According to RPBE, the (10-10) surface of Hf3Ti3BBi2 in P-62m has an adsorption energy of O by RPBE of -2.86 eV.
According to derived from the study of a defect (r²SCAN, against HSE06's band edges), and from the study of self-trapping (r²SCAN, with the carrier's self-interaction removed), interstitial H in HfTiO4 in C2/c has a cost of replacing a hole by a proton of -1.54 eV.